Q: What does r²SCAN give for Bi diffusion along the Σ11 (113)[1-10] symmetric tilt grain boundary in fcc Cu (remark: this method missed its lab check)?
A: The ΔE$_{seg}$ (reference: most stable solute site in bulk Cu, negative = segregation favored) is -0.59 eV.